DFT results

GGA-PBEsol gives a (110)-oriented P$_2$Pd$_8$Zn$_3$ surface (Cmmm) (13.0 Å thick film) a surface formation energy of 1.1 J m⁻².